Computed values

When H2O2 adsorbed on Ir(111) precovered with 7.8 CO per nm² (1.03 nm² cell) is calculated with rev-vdW-DF2 (remark: this method missed its lab check on clean surfaces; it binds differently on the clean surface), the change in adsorption energy from the clean surface (positive if weaker) is 0.28 eV.

We ran rev-vdW-DF2 on SiH2Cl2 adsorbed on Si-terminated CoSi2(111) precovered with 0.7 iPr-dad per nm² (1.49 nm² cell, iPr-dad: 1,4-diisopropyl-1,4-diazabutadiene) (remark: this method missed its lab check on clean surfaces; the clean surface's cell may differ in width) and found that its change in adsorption energy from the clean surface (positive if weaker) is -0.09 eV.

When HI on Ru(0001) precovered with 1.3 ethylbenzene molecules per nm² (1.59 nm² cell, PhEt: ethylbenzene) is calculated with rev-vdW-DF2 (remark: this method missed its lab check on clean surfaces; an adsorbed state may be short-lived; the clean surface's cell may differ in width), the change in adsorption energy from the clean surface (positive if weaker) is -0.02 eV.

When SiH₃CH₃ on nickel-terminated δ-Ni₂Si(100) (axes b < a < c) with a pre-existing CH₂CHCH₂ coverage of 2.9 per nm² (1.05 nm² cell) is calculated with rev-vdW-DF2 (remark: this method missed its lab check on clean surfaces; the layer rearranges into a higher form than its reference, and a lower one may exist; it may split as it lands), the change in adsorption energy from the clean surface (positive if weaker) is 0.52 eV.

When CH₂OH adsorbed on C₆H₆-precovered Mo(321) with 1.2 C₆H₆ per nm² (1.67 nm² cell) is calculated with rev-vdW-DF2 (remark: this method missed its lab check on clean surfaces; the clean surface's cell may differ in width), the change in adsorption energy from the clean surface (positive if weaker) is 0.08 eV.

When Si₂Cl₆* on acac-precovered NiSi(111) (mixed Ni–Si termination, 1.9 acac ligands/nm²) (1.54 nm² cell, acac: acetylacetonate) is calculated with optB88-vdW//rev-vdW-DF2 (remark: the same calculation in rev-vdW-DF2 missed its lab check on clean surfaces; the clean surface's cell may differ in width), the change in adsorption energy from the clean surface (positive if weaker) is -0.17 eV.

We ran rev-vdW-DF2 on OH on MeCp-covered Rh(211) (MeCp coverage 1.7 nm⁻²) (1.78 nm² cell) (remark: this method missed its lab check on clean surfaces; the layer has a lower arrangement that the search missed; the clean surface's cell may differ in width) and found that its change in adsorption energy from the clean surface (positive if weaker) is -0.04 eV.

We ran rev-vdW-DF2 on Si₃H₈ on Co/Si-terminated CoSi(100) with 3.4 preadsorbed CO per nm² (1.17 nm² cell) (remark: this method missed its lab check on clean surfaces; it may split as it lands; an adsorbate has partly split; an adsorbed state may be short-lived) and found that its change in adsorption energy from the clean surface (positive if weaker) is 1.05 eV.

When Ni(dmap)2 adsorbed on Al/Ni-terminated NiAl(110) precovered with 7.3 CH3 per nm² (1.64 nm² cell, dmap: 1-dimethylamino-2-propoxide) is calculated with rev-vdW-DF2 (remark: this method missed its lab check on clean surfaces; it binds differently on the clean surface), the change in adsorption energy from the clean surface (positive if weaker) is 1.23 eV.

We ran r2SCAN+rVV10//rev-vdW-DF2 on AlCl3 adsorbed on Al-terminated RuAl(100) precovered with 1.9 dmbd per nm² (1.61 nm² cell, dmbd: 2,3-dimethylbutadiene) (remark: the same calculation in rev-vdW-DF2 missed its lab check on clean surfaces; the clean surface's cell may differ in width) and found that its change in adsorption energy from the clean surface (positive if weaker) is 0.03 eV.

We ran rev-vdW-DF2 on AlCl₃ on Al/Co-terminated CoAl(110) with 6.6 preadsorbed CO per nm² (0.91 nm² cell) (remark: this method missed its lab check on clean surfaces; the layer rearranges into a higher form than its reference, and a lower one may exist; an adsorbed state may be short-lived; it may split as it lands) and found that its change in adsorption energy from the clean surface (positive if weaker) is 0.59 eV.

When CH3 adsorbed on Si-terminated tetragonal MoSi2(112) precovered with 1.8 C6H6 per nm² (1.65 nm² cell) is calculated with rev-vdW-DF2 (remark: this method missed its lab check on clean surfaces; an adsorbed state may be short-lived; the clean surface's cell may differ in width), the change in adsorption energy from the clean surface (positive if weaker) is 0.26 eV.